Crystal, Space group, System, Functional, Result, experiment
Cu2Ba2SO3, Fmmm, -, HSE06, DOS near EF (about ±0.4 eV) 0.221 states/eV per atom; Hill shear modulus 41.08 GPa; Hill-averaged Young's modulus 105.9 GPa; maximum zone-centre vibrational frequency of the computational cell 568.0 cm⁻¹; Poisson's ratio (Voigt–Reuss–Hill average) 0.289; aggregate compressional wave velocity VP 4.936 km/s, -
1T-titanium ditelluride, P-3m1, -, HSEsol, DOS near EF (about ±0.4 eV) 0.334 states/eV per atom, -
PdHfSi, P31m, -, HSE06, DOS near EF (about ±0.4 eV) 0.298 states/eV per atom, -
Pd6CrMg, P4/mmm, "neutral V_{Pd} (next to 4 Cr and 8 Pd), 32-atom host supercell", HSE06, DOS near EF (about ±0.4 eV) 0.513 states/eV per atom; spin polarisation near the Fermi level -20.59 %; total magnetic moment per cell 2.288 μ_B; maximum local spin moment 3.686 μ_B, -
NiY2Ge3, P6/mmm, "Fe_{Ni}, 1 out of 4", LDA, DOS near EF (about ±0.4 eV) 0.487 states/eV per atom; spin polarisation near the Fermi level -13.54 %; maximum local spin moment 1.131 μ_B, -
Ca2NbNi3As4, C222, "Sc substituting for Ca, 1 in 6", r²SCAN+SOC, DOS near EF (about ±0.4 eV) 0.474 states/eV per atom, -
SnTi8, I4/mmm, "neutral Sn_{Ti} (next to 1 Sn and 11 Ti), 27-atom host supercell", AM05, DOS near EF (about ±0.4 eV) 1.301 states/eV per atom, -
TiNb3Al8, Cm, -, MS-PBEl, DOS near EF (about ±0.4 eV) 0.428 states/eV per atom, -
WTa6C7, C2/m, -, r²SCAN+SOC, DOS near EF (about ±0.4 eV) 0.335 states/eV per atom, -
A15 trimolybdenum silicide, -, -, PBEsol, DOS near EF (about ±0.4 eV) 0.483 states/eV per atom, -
manganese aluminum (MnAl), Pm-3m, -, mBEEF, DOS near EF (about ±0.4 eV) 0.608 states/eV per atom; spin polarisation near the Fermi level -21.36 %; maximum local spin moment 2.948 μ_B, "MnAl (τ, P4/mmm): ordered moment 1.94 μB (for Mn)"
GaTi2C MAX phase, P6_3/mmc, -, r²SCAN+SOC, DOS near EF (about ±0.4 eV) 0.356 states/eV per atom, -
Ru4V3Sc, P4/mmm, "Ti_{V} (site 2 of 3), 1 out of 12", PBEsol, DOS near EF (about ±0.4 eV) 1.140 states/eV per atom, -
SnIn15La8Ca4Sr4, R3m, -, r2SCAN, DOS near EF (about ±0.4 eV) 0.607 states/eV per atom, -
Ag3As2O8, P-1, "neutral O vacancy (site 4 of 4), 26-atom cell", r²SCAN+D3(BJ)-ATM, DOS near EF (about ±0.4 eV) 0.283 states/eV per atom, -
Co2MnMo, P4/mmm, "Zn_{Mn}, 1 out of 8", vdW-DF2, DOS near EF (about ±0.4 eV) 0.911 states/eV per atom; spin polarisation near the Fermi level -5.17 %; total magnetic moment per cell 5.665 μ_B; maximum local spin moment 1.117 μ_B, -
MgBa3O, Pm-3m, -, r²SCAN+SOC, DOS near EF (about ±0.4 eV) 0.868 states/eV per atom, -
D019 Fe3Ge, P63/mmc, "Ru substituting for Ge, 1 in 6", rMS-RPBEl, DOS near EF (about ±0.4 eV) 0.776 states/eV per atom; spin polarisation near the Fermi level -19.90 %; total magnetic moment per cell 43.97 μ_B; maximum local spin moment 2.516 μ_B, -
Ga4N2PSb, Pmm2, "neutral Ga_{P}, 32-atom host supercell", v2-sregTM, DOS near EF (about ±0.4 eV) 0.144 states/eV per atom, -
CuAu5Ca6, C2/m, "neutral Cu_{Ca} (next to 6 Au and 2 Cu), 36-atom host supercell", r2SCAN, DOS near EF (about ±0.4 eV) 0.573 states/eV per atom, -
hexagonal tantalum disilicide, -, "La_{Ta}, 1 out of 18", r²SCAN+SOC, DOS near EF (about ±0.4 eV) 0.277 states/eV per atom, -
Ga3Co2Fe3, R3m, "neutral Co_{Fe} (next to 6 Co, 1 Fe and 7 Ga), 48-atom host supercell", PBEsol, DOS near EF (about ±0.4 eV) 0.818 states/eV per atom; total magnetic moment per cell 0.082 μ_B; maximum local spin moment 2.658 μ_B, -
Ag7Cu2, P-3m1, -, r²SCAN+SOC, DOS near EF (about ±0.4 eV) 0.264 states/eV per atom, -
Hf3Se2Te4, P3m1, "neutral V_{Hf} (site 2 of 3), 36-atom host supercell", HSE06+D3(BJ), DOS near EF (about ±0.4 eV) 0.205 states/eV per atom, -